First-principles data

With RPBE on r2SCAN geometries, we obtain for Rh impurity in dititanium nitride (Ti2N) (space group P42/mnm, tetragonal) (chemical potentials bounded by the elemental phases or spontaneous vacancy formation, competing compounds not considered) (remark: the same calculation in r2SCAN missed its lab check) a Q (V_Ti mechanism, equilibrium, Ti-rich, from the most stable site) of 5.11 eV and a Q (V_Ti mechanism, equilibrium, N-rich, from the most stable site) of 3.34 eV.